Crystal	Symmetry	System	Method	Remark	Result
orthorhombic Mn₆Co₅Ni (001)	Immm, No. 71	18.0 Å thick film	r2SCAN+rVV10	-	calculated band gap 0.0 eV
Cr2Pd2C	R-3m	(10-11) surface, 4.8 Å film	hybrid DFT (HSE06)	doubtful	work function 4.4 eV
hexagonal yttrium sesquioxide	P3̄m1, No. 164	Ba incorporated on the Y sublattice (BaY), substituted fraction x = 1/18	optB86b-vdW	doubtful: the moment doesn't fit the electron count, so bands are partly filled on this k-mesh	net spin moment of the cell 0.729 μB; largest spin moment on one atom 0.076 μB
monoclinic pentavanadium octasulfide	C2/m, No. 12	Mg incorporated on the vanadium sublattice (Mg_V) (site 1 of 3), substituted fraction x = 1/10	PBEsol+DMFT	-	largest lasting moment of a d shell in the paramagnet 1.917 μB; largest instantaneous moment of a d shell 2.380 μB
orthorhombic ZrSSe	Pmn2₁, No. 31	sheet, 2L	rVV10	-	hole mass (harmonic mean over directions) 0.223 m_e
tetragonal YMn₂Si₂	I4/mmm, No. 139	-	HSE12	-	magnetic moment 1.4 μB per atom
cubic NbMnFeAl	F4̄3m, No. 216	neutral Al-on-Nb antisite defect (AlNb), 32-atom supercell	DFT (r2SCAN)	-	density of states within about 0.4 eV of the Fermi level 0.611 states/eV per atom; spin polarisation near the Fermi level -19.99 %; net spin moment of the cell 39.93 μB; largest spin moment on one atom 3.466 μB
tetragonal Hf₈Sn (100)	I4/mmm, No. 139	14.2 Å thick film	OFR2	-	work function 3.5 eV